formula & symmetry & case & method & remark & work function [eV] \\
\hline
Hf$_2$VC$_3$(110) surface & #139 & film thickness 6.7 Å & r²SCAN+SOC & - & 3.59 \\
FePdSb$_4$(001) surface & #14 & film thickness 9.6 Å & hybrid DFT (HSE06) & - & 4.44 \\
AgCu$_5$(010) surface & #65 & film thickness 10.9 Å & DFT (r2SCAN) & - & 4.57 \\
Ta8W & I4/mmm & (100) surface, 19.6 Å film & DFT (r2SCAN) & - & 3.79 \\
In$_2$V$_2$O$_7$(110) surface & #12 & film thickness 5.1 Å & DFT (PBEsol) & - & 5.29 \\
Pt$_3$Al$_2$(10-11) surface & #194 & film thickness 8.8 Å & DFT (r2SCAN) & - & 4.84 \\
W$_5$Mo$_4$(100) surface & #12 & film thickness 18.9 Å & r²SCAN+rVV10+SOC & - & 4.13 \\
MoVC2 & P-3m1 & (10-10) surface, 5.0 Å film & DFT (LDA) & - & 4.69 \\
Zr$_2$TaSi$_2$(100) surface & #127 & film thickness 10.2 Å & vdW-DF-C09 & - & 3.47 \\
VNi$_5$(100) surface & #65 & film thickness 3.5 Å & DFT (PBEsol) & - & 4.98 \\
TiNiCuAl & F-43m & (110) surface, 8.3 Å film & hybrid DFT (HSE06) & - & 4.35 \\
PtNiO$_2$ & - & slab model of the (11-20) surface, thickness t ≈ 7 Å (ordered-cell indices), Co substitution at the outermost Ni sites & DFT (r2SCAN) & doubtful & 4.64 \\
RuCo$_2$Ni(11-20) surface & #160 & film thickness 6.3 Å & hybrid DFT (HSE06) & doubtful: the run may have ended in a false, metastable or unconverged electronic or spin state & 4.39 \\
Mn$_2$GeO$_4$ (manganese orthogermanate) & - & slab model of the (010) surface, ~14 Å thick & DFT (PBEsol) & not the ground state & 4.01 \\
Ba$_2$PtPd(010) surface & #11 & film thickness 6.9 Å & DFT (PBEsol) & - & 2.69 \\
Pt$_5$PdGe$_2$Si(010) surface & #38 & film thickness 22.8 Å & DFT (r2SCAN) & - & 5.01 \\